[Stillinger-Weber (force field)] ordered Cd₀.₅Hg₀.₂₅Zn₀.₂₅Se (space group Imm2): bulk modulus = 57 GPa
[r2SCAN+D3(BJ)] GeTeS₄ (space group P2/m): bulk modulus = 35 GPa
[PET-MAD-S 1.6+D3(BJ) (machine-learned potential)] Li5HF4 (space group R-3m): bulk modulus = 67 GPa
[PBEsol] LiZrNiIn (space group P-43m): bulk modulus = 92 GPa